[HSE] AgNb2F12 (P-1): computed smallest direct gap = 3.26 eV
[HSE] monoclinic BiPPbSr2 (P21/m, monoclinic): computed smallest direct gap = 0.84 eV, computed band gap including spin-orbit coupling = 0.25 eV, computed lowest direct bandgap including spin-orbit interaction = 0.39 eV
[r²SCAN+rVV10] SrGdAuSe3 (Cmcm): computed smallest direct gap = 1.54 eV, computed band gap including spin-orbit coupling = 1.44 eV
[GW (G0W0@r²SCAN)] SrAu2O4 (I41/a): computed smallest direct gap = 3.36 eV, quasiparticle residue at the top of the valence band = 0.74, Z_CBM = 0.76, computed band gap including spin-orbit coupling = 3.22 eV, computed lowest direct bandgap including spin-orbit interaction = 3.22 eV